{"formula": "ZrSi2", "sg": "P6422", "case": "on the lattice of TaSi2", "xc": "WC", "calculated Eg [eV]": 0.00, "measured": "unstrained ZrSi2 (Cmcm): band gap = 0 eV (metallic, no gap)"}